Computed values

monoclinic ZrO2 [No. 14], N-Hf pair (N_{O}–Hf_{Zr}), charge 0, spin 1/2, on the O site with 3 Zr at a mean 2.09 Å, about C1 symmetry, nucleus: Zr with 6 O at 2.04 to 2.27 Å and 1 N at 2.20 Å, 2.2 Å from the atom with the most spin; hybrid DFT (HSE06) (remark: this charge is never the stable one; the isotropic part is numerically unsure by about 3 MHz; the isotropic part lacks core polarization); smallest-magnitude principal value of the ⁹¹Zr hyperfine tensor: 8.87 MHz; A(⁹¹Zr) principal value (middle in magnitude): 9.96 MHz; largest-magnitude principal value of the ⁹¹Zr hyperfine tensor: 11.1 MHz
hafnium zirconium oxide HfZrO4 [No. 7], Ta-Mg pair (Ta_{Hf}–Mg_{Hf}), polar orthorhombic phase, Hf and Zr in alternate (001) planes, charge 0, spin 1/2, about C1 symmetry, nucleus: Zr with 7 O at 2.02 to 2.28 Å, 2.28 Å from the atom with the most spin; hybrid DFT (HSE06) (remark: the isotropic part is numerically unsure by about 3 MHz; the isotropic part lacks core polarization); smallest-magnitude principal value of the ⁹¹Zr hyperfine tensor: 9.33 MHz; A(⁹¹Zr) principal value (middle in magnitude): 9.91 MHz; largest-magnitude principal value of the ⁹¹Zr hyperfine tensor: 10.1 MHz